Calculated properties

crystal; symmetry; method; remark; result; experiment
AgBr6Se2; P-1, no. 2; r²SCAN+rVV10; -; heat of formation -0.17 eV atom⁻¹; -
NiMnSe2; R-3m; r²SCAN; -; volume per atom 17.9 A^3/atom; -
Mg9S8F2; R-3m; GGA-PBE; -; heat of formation -1.73 eV atom⁻¹; -
AsCrMg4Se3; P4/nmm, no. 129; r²SCAN+rVV10; -; volume per atom 19.4 A^3/atom; -
BeF2 (beryllium fluoride); P-62c, no. 190; r²SCAN+rVV10; -; heat of formation -3.50 eV atom⁻¹; BeF2 (β, cristobalite): formation enthalpy = -244.7 kcal/mol (298 K)
NaO3Ru; Pnna, no. 52; r²SCAN; -; heat of formation -1.32 eV atom⁻¹; -
GdIn3O6; P-3m1, no. 164; r²SCAN; -; heat of formation -2.25 eV atom⁻¹; -
AgMnO3; R-3, no. 148; r²SCAN; -; volume per atom 11.2 A^3/atom; -
Br4KNa2Tl; Imma, no. 74; r²SCAN+rVV10; -; "density ρ 4.05 g/cc; energy above the lowest-energy combination of other phases 47 meV/atom; crystal binding energy relative to isolated atoms 3.02 eV atom⁻¹"; -
ErCl3 (erbium chloride); C2/m, no. 12; r²SCAN; 4f levels left out; computed bandgap 5.51 eV; -
BiHf2O6Rb; R3, no. 146; HSEsol; -; heat of formation -2.75 eV atom⁻¹; -
VO (vanadium monoxide); P-3m1, no. 164; r²SCAN+U; -; computed bandgap 1.67 eV; -
alpha-tin selenide; -; HSE; -; computed minimum direct band gap 0.93 eV; smallest direct gap = 1.2 eV (orthorhombic, 300 K)
C3TaU2; P-3m1, no. 164; GGA-PBE; -; "density ρ 14.25 g/cc; energy above the lowest-energy combination of other phases 13 meV/atom; crystal binding energy relative to isolated atoms 7.74 eV atom⁻¹; density of states at the Fermi energy 0.99 per eV per atom"; -
SrAlSbTe4; Ama2; r²SCAN; -; heat of formation -0.77 eV atom⁻¹; -
CCl2Eu2N2; C2/m, no. 12; GGA-PBE; -; net magnetization 2.00 μB per atom; -